Within GGA-PBEsol, IrSrBaO₄ (space group No. 107) (remark: doubtful) is found to have a minimum first-shell coordination distance d_min of Ba of 2.508 Å and a maximum first-shell Ba–neighbour separation r_max of 2.832 Å.

BaS₂ (space group No. 15) was studied in GGA-PBE, where its minimum first-shell coordination distance d_min of Ba equals 3.173 Å and its maximum first-shell Ba–neighbour separation r_max equals 3.279 Å.

Within GGA-PBE, TiZrBa₂O₆ (space group No. 38) (remark: doubtful) is found to have a minimum first-shell coordination distance d_min of Ba of 2.827 Å.